At the HSE06 level, the complex formed by substitutional Au and substitutional Se in silicon (total magnetic moment 2 μB for q = +1 and 1 μB for q = 0) (remark: the spin is unsure; such energies were too low in their lab check) shows a vertical emission energy for radiative electron capture at charge state +1 of 0.48 eV, an E_abs for electron photoemission to the conduction band from q = 0 (vertical) of 0.80 eV, an Eem^vert (h⁺ capture, initial q = 0) of 0.34 eV and a Franck-Condon photoionization energy for hole release from charge +1 of 0.66 eV.
At the r2SCAN level, the 13 non-hydroxyl O atoms (those within 4 Å of the defect) at interstitial H (charge -1; as a hydroxyl; nearest metals Ga at 2.5 Å, In at 2.6 Å, Zn at 2.6 Å, Zn at 3.0 Å and In at 3.1 Å) in amorphous InGaZnO_x (In/Ga/Zn molar ratio 3/2/1) (remark: not checked against measurements; a learned potential made the glass; it may ionize in a larger cell; metals trap two of the electrons, and in HSE06 such forms are almost never as stable as charge +1; includes a lasting rearrangement of the glass; without the cell's charged background, about 0.2 eV higher per unit of positive charge) shows an average initial-state O 1s BE shift vs. the same atoms in the defect-free cell of 0.00 eV.